First-principles data

At the PBE0-D3(BJ)//ωB97X-D3(BJ) level, the gas-phase ion-pair formation e⁻ + SnCl(OEt) → Sn(OEt)⁺ + Cl⁻ + e⁻ (remark: not checked against measurements) shows a thermochemical reaction threshold ΔE(0 K) of 7.02 eV.
According to B2GP-PLYP-D3(BJ)//ωB97X-D3(BJ), the gas-phase dissociative electron attachment e⁻ + Si(vinyl)F → Si(vinyl) + F⁻ (remark: not checked against measurements) has a thermochemical reaction threshold ΔE(0 K) of 2.91 eV.
According to r2SCAN-D4//ωB97X-D3(BJ), the gas-phase ion-pair formation e⁻ + acac → CH3C(O)CHCO⁻ + CH3⁺ + e⁻ (parent molecule: the neutral radical of the acetylacetonato ligand) (remark: not checked against measurements) has a thermochemical reaction threshold ΔE(0 K) of 10.40 eV.
At the B2GP-PLYP-D3(BJ)//ωB97X-D3(BJ) level, the gas-phase dissociative ionization e⁻ + CuCp(PH3) → CuCp⁺ + PH3 + 2 e⁻ (remark: not checked against measurements) shows a thermochemical reaction threshold ΔE(0 K) of 9.55 eV.
At the r2SCAN-D4//ωB97X-D3(BJ) level, the gas-phase dissociative ionization e⁻ + SiMe(OH) → SiMe + OH⁺ + 2 e⁻ (remark: not checked against measurements) shows a thermochemical reaction threshold ΔE(0 K) of 18.08 eV.
At the PBE0-D3(BJ)//ωB97X-D3(BJ) level, the gas-phase dissociative ionization e⁻ + MoOCl(OiPr) → MoOCl + OiPr⁺ (rearranged) + 2 e⁻ (remark: not checked against measurements) shows a thermochemical reaction threshold ΔE(0 K) of 9.74 eV.
At the B2GP-PLYP-D3(BJ)//ωB97X-D3(BJ) level, the gas-phase dissociative ionization e⁻ + thiophene → C4H3S (SMILES [c]1ccsc1) + H⁺ + 2 e⁻ (remark: not checked against measurements) shows a thermochemical reaction threshold ΔE(0 K) of 18.47 eV.
According to PBE0-D3(BJ)//ωB97X-D3(BJ), the gas-phase dissociative ionization e⁻ + TaCl4(NHtBu) → TaCl4 + NHtBu⁺ (rearranged) + 2 e⁻ (remark: not checked against measurements) has a thermochemical reaction threshold ΔE(0 K) of 8.34 eV.
At the PBE0-D3(BJ)//ωB97X-D3(BJ) level, the gas-phase dissociative ionization e⁻ + ZrF(NMe2)2 → ZrF(NMe2) + NMe2⁺ + 2 e⁻ (remark: not checked against measurements; a ground state's spin is unsure; the ion is taken intact, though it has a lower isomer) shows a thermochemical reaction threshold ΔE(0 K) of 12.62 eV.
At the r2SCAN-D4//ωB97X-D3(BJ) level, the gas-phase ion-pair formation e⁻ + BMe3(NH3) → BMe2(NH3)⁺ + CH3⁻ + e⁻ (remark: not checked against measurements) shows a thermochemical reaction threshold ΔE(0 K) of 8.58 eV.
According to PBE0-D3(BJ)//ωB97X-D3(BJ), the gas-phase ion-pair formation e⁻ + Ru(allyl) → Ru⁺ + allyl⁻ + e⁻ (remark: not checked against measurements; an atom's spin-orbit lowering may be too small) has a thermochemical reaction threshold ΔE(0 K) of 9.51 eV.
According to PBE0-D3(BJ)//ωB97X-D3(BJ), the gas-phase dissociative electron attachment e⁻ + MnH(CO) → MnH⁻ + CO (remark: not checked against measurements) has a thermochemical reaction threshold ΔE(0 K) of 0.18 eV.